DFT results

Compound; Space group; Functional; Average nearest-neighbor distance around As (CN = 6) [angstrom]
V2AsP; Amm2; GGA-PBEsol; 2.463